First-principles data

According to GGA-PBE, a sheet of Ge2TeSe has an E_mix (reference: GeSe and GeTe sheets of the same type) of 8.687 meV/atom.